Computed values

## Ag1 Hf1 Si2 [P4/nmm]
HISS results
calculated band gap: 0.0 eV

## Li2 Se1 Ta2 Te3 [P3m1]
DFT-r2SCAN results
energy of formation: -0.8 eV per atom